Calculated properties

WC gives orthorhombic CoNiCu2 in Pmm2 (+2% uniaxial strain along [100]) a magnetization M of 0.49 μ_B/atom.

HSE06@PBE gives rhombohedral CaCN2 in R-3m (-2.4% uniaxial strain along [11-20]) a calculated electronic band gap of 4.76 eV.